Calculated properties

crystal, space group, method, static permittivity
orthorhombic RuCuF7, Imma, r2SCAN and HSE06, 4.8